Crystal; Symmetry; Case; Theory; Remark; Result; experiment
Zr2TiTe6; C2/m, #12; -; HSE06+D3(BJ); -; computed band gap 0.00 eV; -
MgNbZn2; P4/mmm, #123; (110) surface, film 6.2 angstroms in thickness; r²SCAN; -; "mean distance to the nearest neighbour 2.758 Å; distance between the film's outermost nuclei 4.763 Å; shortest distance between two atoms 2.705 Å"; -
Ca2AuBi; Fm-3m, #225; (110) surface, film 10.6 angstroms in thickness; vdW-DF2; -; ionization energy 3.72 eV; -
InAuAs2; C2/m, #12; (010) surface, film 5.5 angstroms in thickness; HSE; doubtful; density of states within about 0.2 eV of the Fermi level 0.247 states/eV per atom; -
TiTa3Nb2C3; P3m1, #156; point defect Mo_Ta (site 1 of 3), on 1 of 12 sublattice sites; HSE12; -; density of states within about 0.4 eV of the Fermi level 0.272 states/eV per atom; -
Sr4Cu2Al3; C2/m; (110) surface, 7.8 Å film; HSE; -; density of states within about 0.2 eV of the Fermi level 0.663 states/eV per atom; -
Sc4Ni2ZnGa; R-3m, #166; -; PET-OMat-S (machine-learned potential); -; formation energy -0.48 eV per atom; -
MgPt5Ag2; I4/mmm, #139; (100) surface, film 5.9 angstroms in thickness; PET-MAD-S 1.6 (machine-learned potential); -; surface energy 1.67 J/m²; -
Nb2RhCo; P4/mmm, #123; -; OFR2; -; computed band gap 0.00 eV; -
Zr2TiGa2; C2/m, #12; point defect Mo_Ti, on 1 of 7 sublattice sites; r2SCAN+SOC; -; density of states within about 0.4 eV of the Fermi level 0.874 states/eV per atom; -
Sr5IrSnN2; P4/mmm, #123; neutral point defect Ir_Sn, 36-atom supercell; r²SCAN; not the ground state; "spin polarisation near the Fermi level -4.56 %; largest spin moment on one atom 0.782 μB"; -
MnFe7; I4/mmm, #139; (100) surface, film 3.9 angstroms in thickness; vdW-DF2; doubtful; work function 4.62 eV; -
MgPb4S4Se; Imm2, #44; -; GGA-PBEsol; -; electron effective mass 0.20 electron masses; -
Zr5S2; C2/c, #15; (001) surface, film 9.6 angstroms in thickness; HSE; doubtful: it includes the strain energy of another functional's geometry; surface energy 1.75 J/m²; -
CrB-type ScSi; Cmcm; Ru substituting for Si, 1 in 14; r²SCAN; -; density of states within about 0.4 eV of the Fermi level 0.553 states/eV per atom; -
ScZr3Sn2; P-4m2; neutral Zr vacancy (8-fold site), 24-atom cell, from the pure elements; r2SCAN+SOC; -; formation energy 1.11 eV; -
InP; P42/mnm, #136; (100) surface, film 17.9 angstroms in thickness; PET-OMat-S (machine-learned potential); -; surface energy 0.38 J/m²; InP (F-43m): surface energy = 0.86 J/m² (single crystal, (110) face, indentation bend fracture)
Ca4Pd2Au; R-3m, #166; (10-11) surface, film 12.7 angstroms in thickness; r²SCAN; -; work function 2.73 eV; -
Cs2PbCl2At2; I4/mmm, #139; (100) surface, film 14.1 angstroms in thickness; HSEsol; -; computed smallest direct gap 2.984 eV; -
RuCoNi2; R-3m; (11-20) surface, 7.6 Å film; PBEsol+SOC; -; "density of states within about 0.2 eV of the Fermi level 1.571 states/eV per atom; largest spin moment on one atom 1.883 μB; largest orbital moment on one atom, in size 0.088 μB"; -
roquesite (CuInS2); -; point defect Hf_In, on 1 of 8 sublattice sites; GGA-PBEsol; -; substitution energy -0.88 eV; -
α-SnS; Pnma; Rh substituting for Sn, 1 in 16; r2SCAN+rVV10; -; substitution energy 1.32 eV; -
A15 Mo3Al; Pm-3n, #223; -; PBEsol+DMFT; -; "largest lasting moment of a d shell in the paramagnet 0.000 μB; largest instantaneous moment of a d shell 1.756 μB"; -
Co3PdNi2; P4/mmm; -; EAM (force field); -; "elastic constant C44 102.2 GPa; Poisson's ratio (Hill average) 0.337; longitudinal speed of sound in a polycrystal 5.255 km/s; transverse speed of sound in a polycrystal 2.608 km/s; elastic Debye temperature 383.2 K"; -